Computed values

Calculations on the YAlO3(110)/rhombohedral Ga2O3(10-11) heterojunction, fit 2 with r²SCAN+rVV10 with HSE06 band edges yield a band offset VBM(film) − VBM(substrate) of 0.338 eV and a band offset CBM(film) − CBM(substrate) of 3.06 eV.

With r²SCAN+rVV10 with HSE06 band edges, we obtain for the cubic ZnS(110)/TeO3(01-12) heterojunction a band offset VBM(film) − VBM(substrate) of 2.10 eV and a band offset CBM(film) − CBM(substrate) of 2.35 eV.